DFT results

Formula, Symmetry, System, Theory, Result
Ti2Nb4Mo8AlAg, #12, -1.6% uniaxial strain along [100], hybrid DFT (HSE06), DOS near EF (about ±0.4 eV) 0.743 states/eV per atom; strain energy per atom 2.956 meV per atom; uniaxial tensile stress (negative in compression) -3.676 GPa
RuMn, #123, -, r2SCAN+SOC, DOS near EF (about ±0.4 eV) 1.124 states/eV per atom; largest on-site spin moment 2.621 Bohr magnetons; largest single-atom μ_orb (magnitude) 0.007 Bohr magnetons
CoGaGe, #62, -2.25% biaxial strain in the (001) plane, BEEF-vdW, DOS near EF (about ±0.4 eV) 0.632 states/eV per atom; strain energy per atom 7.636 meV per atom; average in-plane stress (tensile positive) -3.556 GPa
LuAu2Sn, #225, -, DFT-PBEsol, DOS near EF (about ±0.4 eV) 0.337 states/eV per atom; highest Γ-point phonon frequency of the simulation cell 118.8 1/cm
Ir8Li3ZnGe4, I4/mmm, on the lattice of Co8Li3ZnGe4, DFT-PBEsol, DOS near EF (about ±0.4 eV) 0.177 states/eV per atom; VRH shear modulus G 180.6 GPa; VRH-averaged elastic modulus E 477.7 GPa; elastic stiffness c11 688.7 GPa; elastic stiffness c12 338.9 GPa; elastic stiffness c13 306.9 GPa
KLa2MnO5, Immm, spins up-up-down, SOGGA, DOS near EF (about ±0.4 eV) 0.231 states/eV per atom; spin polarisation in the vicinity of the Fermi level 12.82 %; largest on-site spin moment 3.578 Bohr magnetons; ΔE vs. the calculation with initially parallel spins 71.52 meV per Mn atom
MoPt3NiSi7, #25, -, MS2, DOS near EF (about ±0.4 eV) 0.487 states/eV per atom
Mo2NbW5, #65, -, r2SCAN+SOC, DOS near EF (about ±0.4 eV) 0.425 states/eV per atom
MnSnS4, #10, no spin, rev-vdW-DF2, DOS near EF (about ±0.4 eV) 0.960 states/eV per atom; total energy relative to the ferromagnetically initialized calculation 766.5 meV per Mn atom
MgGeAl2In2S8, #8, -, DFT-PBEsol, DOS near EF (about ±0.4 eV) 0.097 states/eV per atom
CuGeSiP3, Cm, -1.5% biaxial strain in the (100) plane, DFT-PBEsol, DOS near EF (about ±0.4 eV) 0.197 states/eV per atom; strain energy per atom 4.595 meV per atom; average in-plane stress (tensile positive) -2.701 GPa
PdBr2, Pa-3, -, DFT (r2SCAN), DOS near EF (about ±0.4 eV) 0.636 states/eV per atom; elastic stiffness c11 48.18 GPa; elastic stiffness c12 77.91 GPa; elastic stiffness c44 10.82 GPa